Calculated properties

CaLu$_2$S$_3$ (space group P$\bar{3}$m1); HSE06; calculated band gap 0.00 eV
TaFeNiAl (space group F$\bar{4}$3m), on the lattice of TaFeIrAl; HSE06; calculated band gap 0.00 eV